Compound & Space group & Method & Remark & Ratio of the second-greatest to the greatest of the three principal plasma energies \\
\hline
Tb3OsCl3 & P21/m & r²SCAN & only rough, in a semimetal & 0.49 \\